Computed values

According to r2SCAN+rVV10 on rev-vdW-DF2 geometries, an ordered monolayer of the carboxylic acid C13H26O2 (R-COOH → RCOO* + H*, R = dodecyl, H* on a surface anion) on adsorbate-free monoclinic HfO₂(001) surface (Γ = 3.79 molecules nm⁻², 1/cell) (remark: this kind of calculation missed its lab check; such changes were mostly too negative; includes a rearrangement of the surface) has a work function change upon coating (vacuum level shift, no band bending) of -1.85 eV.

According to ωB97X-D3(BJ), gaseous MoH(OSi(CH3)(OSiH3)2)(CO)5 has a magnitude of the dipole moment of 2.01 D.

According to r2SCAN-D4//ωB97X-D3(BJ), gaseous Ti(OH)3 (name: trihydroxotitanium) (remark: not checked against measurements) has a vertical ionisation energy (VIE) of 7.37 eV, an adiabatic ionization potential of 7.13 eV, an electron affinity (adiabatic) of 0.12 eV and an anion vertical electron detachment energy (VEDE) of 0.80 eV.

At the rev-vdW-DF2 on r2SCAN+rVV10 geometries level, the reaction Si-C + H2O → Si-OH + H-C of one molecule with one Si-C bond in hydrogenated amorphous silicon carbide (SiC:H) with 42% H (modelled as Si40C44H60) (at one 1.86 Å bond picked as typical, with the attacked Si bonded to 1 H and 3 C, and the leaving C to 4 Si at angles of 95°, 104° and 109° to the bond) (remark: barely checked against measurements; the glass is a bond-switching model; probably about 0.2 eV too low, to judge by coupled cluster on molecules) shows an energy of the transition state with respect to the separated reactants (free molecule and glass) of 2.37 eV and an activation energy relative to the molecule's lowest-energy state next to the bond of 2.54 eV.

According to PBEsol ΔSCF on r2SCAN+rVV10 geometries, a surface Cu atom (bonded to 9 Cu, and to Cl of the adsorbate; level with the adsorbate-free surface's top heavy atom; one of 8 alike) beside reacted CCl4 (split into CCl2 (on Cu) and 2 × Cl (on Cu)) on bare Cu(111) (coverage 1.14 per nm²) (remark: its lab check passed, but had no case like this; other products may be lower) has an EB(Cu 2p3/2) (EF = 0, calibrated to one experimental line) of 932.61 eV and a ΔBE(Cu 2p3/2) vs. the substrate peak of -0.20 eV.

According to rev-vdW-DF2, the band of the C-C stretch of CH3 bonded to C (mixed with the rock of CH3 bonded to N; rock of CH3 bonded to C; one mode per cell) at the reacting site after the step Si-H* + Hf(NEtMe)4 → Si-NEtMe* + HfH(NEtMe)3 on Si(100)-(2×1), with one H on each dimer atom (1.2 nm² cell) (remark: the product may have lower forms) has a harmonic frequency of 892 1/cm.

According to harmonic transition-state theory on r2SCAN+rVV10//rev-vdW-DF2, the fragmentation of surface-bound Al(N(CH₃)₂)Br₂ into AlBr₂ and N(CH₃)₂ adsorbates on the aluminum-terminated (110) facet of Al₃Ti (remark: the same calculation in rev-vdW-DF2 missed its lab check on barriers) has a log10 kf(200 °C) in s⁻¹ of 3.4, a log10 kf(300 °C) in s⁻¹ of 5.2, a log10 kf(400 °C) in s⁻¹ of 6.4, a 300 °C reverse rate constant per site at unit coverages, log10(k/s⁻¹) of 7.1 and a log10 of the reactive sticking coefficient at 300 °C of 0.0.

At the HSE06 on r2SCAN geometries level, a Ga atom (bonded to 4 O; 3.38 Å from the defect) at interstitial H (charge +1; as a hydroxyl; nearest metals In at 2.5 Å, In at 2.7 Å, In at 2.7 Å, In at 2.9 Å and Ga at 2.9 Å) in amorphous indium gallium zinc oxide with an atomic ratio of In:Ga:Zn = 3:2:1 (remark: such values missed their lab check; a learned potential made the glass; the sign means little, as η is near 1) shows a gallium-71 quadrupolar coupling C_Q of 12.2 MHz.

According to ωB97M-V//ωB97X-D3(BJ), the gas-phase dissociation Ru(CO)3(tBu-dad) → Ru(CO)2(tBu-dad) + CO (tBu-dad: 1,4-di-tert-butyl-1,4-diazabutadiene) (remark: not checked against measurements; far from the other functionals; a ground state's spin is unsure) has a bond strength (BDE, 0 K) of 1.21 eV.

At the LAK with a full core hole on r2SCAN geometries level, an O atom (neighbours Ga at 1.82 Å (which has 4 O), Zn at 1.91 Å (4 O), In at 2.27 Å (6 O); 1.47 Å from the defect) at an O vacancy (charge +2; the missing O was bonded to 1 In and 2 Ga; nearest metals Ga at 1.9 Å, Ga at 2.2 Å, In at 2.3 Å, Zn at 2.8 Å and Zn at 2.9 Å) in a-InGaZnO₄ (broadening of 1 eV, energy axis shifted so the ZnO peak matches experiment) (remark: not checked against measurements; a learned potential made the glass) shows an O K-edge σ_abs at peak 1 of 3 of 0.96 Mb, an O K-edge XANES peak height (absolute cross section, 2nd of 3 peaks) of 0.77 Mb and an absolute height of the 3rd of 3 oxygen K-edge absorption peaks of 0.49 Mb.

At the PW6B95-D3(BJ)//ωB97X-D3(BJ) level, the gas-phase ligand exchange Pt(CH2CHCH2)2 + Zn(C2H5)2 → Pt(CH2CHCH2)(C2H5) + Zn(CH2CHCH2)(C2H5) (remark: not checked against measurements) shows a heat of reaction ΔH at 298 K of 92.7 kJ mol⁻¹.

According to BEEF-vdW on rescaled rev-vdW-DF2 geometries, the Si-terminated PtSi(011) surface with one Si atom at 1.9 Å depth replaced by Ag (indices refer to a cell with b < a < c) (remark: the same calculation in rev-vdW-DF2 missed its lab check on pure metals) has a substitution energy E_sub (Ag on the Si site, elemental solid reference states) of 1.61 eV and a segregation energy relative to the equivalent site 5.1 Å below the surface (negative if this site is favored) of 0.44 eV.